Simulation summary

r2SCAN+rVV10 run on In2AlAsSe3 (Cm) finished: electrons per atom (filled shells, In 5s) = 1.0, band centre from the valence band top (filled shells, In 5s) = -6.24 eV, electrons per atom (filled shells, In 5p) = 1.6, electrons per atom (filled shells, Al 3p) = 1.7, electrons per atom (filled shells, As 4s) = 1.5, band centre from the valence band top (filled shells, As 4s) = -11.00 eV
r2SCAN+rVV10 run on KSc(C2O4)2·2H2O (P6222) finished: electrons per atom (filled shells, C 2p) = 1.9, band centre from the valence band top (filled shells, C 2p) = -6.15 eV, electrons per atom (filled shells, O 2p) = 4.8, band centre from the valence band top (filled shells, O 2p) = -2.93 eV
DFT-r2SCAN run on Sc3InO2 (Pmmn) finished: electrons per atom (filled shells, O 2p) = 4.9, band centre from the Fermi level (filled shells, O 2p) = -6.45 eV
DFT-r2SCAN run on La2Ni4AgSi3 (P-4m2) finished: electrons per atom (filled shells, La 5d) = 2.3, band centre from the Fermi level (filled shells, La 5d) = -2.81 eV, electrons per atom (filled shells, La 4f) = 0.2, band centre from the Fermi level (filled shells, La 4f) = -1.93 eV, electrons per atom (filled shells, Ni 3d) = 8.9, band centre from the Fermi level (filled shells, Ni 3d) = -1.94 eV
DFT-r2SCAN run on BaSrAgGe3 (Fmmm) finished: electrons per atom (filled shells, Ge 4p) = 3.4, band centre from the Fermi level (filled shells, Ge 4p) = -2.60 eV
DFT-r2SCAN run on ScTi2Ru (Immm) finished: electrons per atom (filled shells, Sc 3d) = 1.8, band centre from the Fermi level (filled shells, Sc 3d) = -1.75 eV, electrons per atom (filled shells, Ti 3d) = 2.9, band centre from the Fermi level (filled shells, Ti 3d) = -1.49 eV, electrons per atom (filled shells, Ru 4d) = 7.5, band centre from the Fermi level (filled shells, Ru 4d) = -2.68 eV
r2SCAN+rVV10 run on Ca3AlP3 (P-1) finished: electrons per atom (filled shells, Al 3p) = 1.9, electrons per atom (filled shells, P 3p) = 4.7, band centre from the valence band top (filled shells, P 3p) = -1.47 eV
r2SCAN+rVV10 run on Cs5Mn2S6 (C2/c) finished: electrons per atom (filled shells, Cs 5p) = 6.0, band centre from the Fermi level (filled shells, Cs 5p) = -8.79 eV, electrons per atom (filled shells, Mn 3d) = 5.4, band centre from the Fermi level (filled shells, Mn 3d) = -2.97 eV, electrons per atom (filled shells, S 3p) = 5.0, band centre from the Fermi level (filled shells, S 3p) = -2.37 eV
r2SCAN+rVV10 run on CsZnIn2Cl5 (I4/mcm) finished: electrons per atom (filled shells, In 5p) = 0.8, electrons per atom (filled shells, Cl 3p) = 5.6, band centre from the valence band top (filled shells, Cl 3p) = -2.79 eV
DFT-r2SCAN run on Zr2Ag3 (P4/nmm) finished: electrons per atom (filled shells, Zr 4d) = 3.1, band centre from the Fermi level (filled shells, Zr 4d) = -1.83 eV, electrons per atom (filled shells, Ag 4d) = 9.7, band centre from the Fermi level (filled shells, Ag 4d) = -5.43 eV
DFT-r2SCAN run on La3Pt8Ga (R3m) finished: electrons per atom (filled shells, Ga 4s) = 1.4, band centre from the Fermi level (filled shells, Ga 4s) = -5.97 eV, electrons per atom (filled shells, Ga 4p) = 1.9, band centre from the Fermi level (filled shells, Ga 4p) = -3.40 eV
r2SCAN+U run on Co3U2O8 (Pnnm) finished: electrons per atom (filled shells, Co 3d) = 7.2, band centre from the valence band top (filled shells, Co 3d) = -2.99 eV, electrons per atom (filled shells, U 6d) = 1.6, band centre from the valence band top (filled shells, U 6d) = -4.18 eV, electrons per atom (filled shells, U 5f) = 2.6, band centre from the valence band top (filled shells, U 5f) = -1.45 eV
r2SCAN+rVV10 run on Y3GaSe6 (Cmc21) finished: electrons per atom (filled shells, Y 4d) = 1.7, electrons per atom (filled shells, Ga 4s) = 1.0, band centre from the valence band top (filled shells, Ga 4s) = -7.25 eV, electrons per atom (filled shells, Ga 4p) = 1.7, electrons per atom (filled shells, Se 4p) = 4.7, band centre from the valence band top (filled shells, Se 4p) = -2.11 eV
DFT-r2SCAN run on Rh2AuZn8 (C2/m) finished: electrons per atom (filled shells, Rh 4d) = 8.9, band centre from the Fermi level (filled shells, Rh 4d) = -2.39 eV, electrons per atom (filled shells, Au 5d) = 9.8, band centre from the Fermi level (filled shells, Au 5d) = -5.44 eV, electrons per atom (filled shells, Zn 3d) = 10, band centre from the Fermi level (filled shells, Zn 3d) = -7.62 eV
r2SCAN+rVV10 run on C5H4ClNO2 (P21/c) finished: electrons per atom (filled shells, N 2p) = 3.4, band centre from the valence band top (filled shells, N 2p) = -6.91 eV, electrons per atom (filled shells, Cl 3p) = 5.0, band centre from the valence band top (filled shells, Cl 3p) = -4.31 eV
DFT-r2SCAN run on Ta3Mn4Ga (P4/mmm) finished: electrons per atom (filled shells, Ga 4p) = 2.7, band centre from the Fermi level (filled shells, Ga 4p) = -3.64 eV
DFT-r2SCAN run on Zr5Zn4In (P4/mmm) finished: electrons per atom (filled shells, Zr 4d) = 3.4, band centre from the Fermi level (filled shells, Zr 4d) = -1.85 eV, electrons per atom (filled shells, Zn 3d) = 9.9, band centre from the Fermi level (filled shells, Zn 3d) = -7.45 eV, electrons per atom (filled shells, In 5s) = 1.1, band centre from the Fermi level (filled shells, In 5s) = -6.36 eV
DFT-r2SCAN run on Sr2Al2SiO7 (P21) finished: electrons per atom (filled shells, Al 3p) = 0.7, band centre from the valence band top (filled shells, Al 3p) = -3.13 eV, electrons per atom (filled shells, Si 3p) = 0.9, band centre from the valence band top (filled shells, Si 3p) = -4.24 eV, electrons per atom (filled shells, O 2p) = 5.2, band centre from the valence band top (filled shells, O 2p) = -2.21 eV
DFT-r2SCAN run on AuHf4N3 (P63/mmc) finished: electrons per atom (filled shells, Au 5d) = 9.5, band centre from the Fermi level (filled shells, Au 5d) = -5.01 eV, electrons per atom (filled shells, Hf 5d) = 2.6, band centre from the Fermi level (filled shells, Hf 5d) = -3.91 eV, electrons per atom (filled shells, N 2p) = 4.1, band centre from the Fermi level (filled shells, N 2p) = -5.87 eV
DFT-r2SCAN run on YNi2Sn2 (P4/nmm) finished: electrons per atom (filled shells, Y 4d) = 2.1, band centre from the Fermi level (filled shells, Y 4d) = -2.37 eV, electrons per atom (filled shells, Ni 3d) = 9.0, band centre from the Fermi level (filled shells, Ni 3d) = -1.86 eV, electrons per atom (filled shells, Sn 5s) = 1.4, band centre from the Fermi level (filled shells, Sn 5s) = -8.02 eV
DFT-r2SCAN run on ScGaTeO6 (P-31c) finished: electrons per atom (filled shells, Sc 3d) = 1.0, band centre from the valence band top (filled shells, Sc 3d) = -2.70 eV, electrons per atom (filled shells, Ga 4s) = 0.5, band centre from the valence band top (filled shells, Ga 4s) = -5.49 eV, electrons per atom (filled shells, Ga 4p) = 0.7, band centre from the valence band top (filled shells, Ga 4p) = -3.57 eV
r2SCAN+rVV10 run on CuZnCr4Te8 (F-43m) finished: electrons per atom (filled shells, Te 5s) = 1.8, band centre from the Fermi level (filled shells, Te 5s) = -11.27 eV, electrons per atom (filled shells, Te 5p) = 4.5, band centre from the Fermi level (filled shells, Te 5p) = -2.84 eV
r2SCAN+rVV10 run on FeRhSe2 (P-4m2) finished: electrons per atom (filled shells, Fe 3d) = 6.5, band centre from the Fermi level (filled shells, Fe 3d) = -3.40 eV, electrons per atom (filled shells, Rh 4d) = 8.2, band centre from the Fermi level (filled shells, Rh 4d) = -3.06 eV, electrons per atom (filled shells, Se 4p) = 4.4, band centre from the Fermi level (filled shells, Se 4p) = -4.10 eV
r2SCAN+rVV10 run on Rb3Ca2US6 (C2/m) finished: electrons per atom (filled shells, Rb 4p) = 6.0, band centre from the valence band top (filled shells, Rb 4p) = -10.55 eV, electrons per atom (filled shells, U 6d) = 2.7, electrons per atom (filled shells, U 5f) = 2.8, band centre from the valence band top (filled shells, U 5f) = -0.83 eV, electrons per atom (filled shells, S 3p) = 5.0
DFT-r2SCAN run on RbLi2Ga2(BO3)3 (P2/c) finished: electrons per atom (filled shells, B 2p) = 1.0, band centre from the valence band top (filled shells, B 2p) = -4.31 eV, electrons per atom (filled shells, O 2p) = 5.0, band centre from the valence band top (filled shells, O 2p) = -2.75 eV
r2SCAN+U run on ScGeMoO6 (P42nm) finished: electrons per atom (filled shells, Sc 3d) = 1.1, band centre from the valence band top (filled shells, Sc 3d) = -3.45 eV, electrons per atom (filled shells, Ge 4s) = 0.6, band centre from the valence band top (filled shells, Ge 4s) = -8.08 eV, electrons per atom (filled shells, Ge 4p) = 0.9, band centre from the valence band top (filled shells, Ge 4p) = -5.30 eV
DFT-r2SCAN run on Na5Gd4Si4O16F (I-4) finished: electrons per atom (filled shells, Gd 5d) = 1.2, band centre from the valence band top (filled shells, Gd 5d) = -2.70 eV, electrons per atom (filled shells, Gd 4f) = 7.1, band centre from the valence band top (filled shells, Gd 4f) = -1.96 eV, electrons per atom (filled shells, Si 3p) = 0.9, band centre from the valence band top (filled shells, Si 3p) = -3.56 eV
DFT-r2SCAN run on NaCm(CO3)2 (Pmc21) finished: electrons per atom (filled shells, Cm 6d) = 1.1, band centre from the valence band top (filled shells, Cm 6d) = -4.21 eV, electrons per atom (filled shells, Cm 5f) = 7.1, band centre from the valence band top (filled shells, Cm 5f) = -1.15 eV, electrons per atom (filled shells, C 2p) = 1.4, band centre from the valence band top (filled shells, C 2p) = -6.29 eV
DFT-r2SCAN run on Sc(HPO4)(H2PO4)·H2O (P21/c) finished: electrons per atom (filled shells, Sc 3d) = 1.1, band centre from the valence band top (filled shells, Sc 3d) = -3.37 eV, electrons per atom (filled shells, H 1s) = 0.4, band centre from the valence band top (filled shells, H 1s) = -7.32 eV, electrons per atom (filled shells, P 3p) = 1.1, band centre from the valence band top (filled shells, P 3p) = -5.22 eV
DFT-r2SCAN run on Ca2Zn7In (P-4m2) finished: electrons per atom (filled shells, Zn 3d) = 10, band centre from the Fermi level (filled shells, Zn 3d) = -7.46 eV, electrons per atom (filled shells, In 5s) = 1.6, band centre from the Fermi level (filled shells, In 5s) = -5.75 eV, electrons per atom (filled shells, In 5p) = 3.5, band centre from the Fermi level (filled shells, In 5p) = -2.74 eV
r2SCAN+U run on MnAlF5 (Immm) finished: electrons per atom (filled shells, Mn 3d) = 5.1, band centre from the valence band top (filled shells, Mn 3d) = -1.66 eV, electrons per atom (filled shells, Al 3p) = 0.5, band centre from the valence band top (filled shells, Al 3p) = -5.76 eV, electrons per atom (filled shells, F 2p) = 5.7, band centre from the valence band top (filled shells, F 2p) = -4.33 eV
DFT-r2SCAN run on TaNb6In (Pm-3) finished: electrons per atom (filled shells, In 5p) = 2.4, band centre from the Fermi level (filled shells, In 5p) = -2.40 eV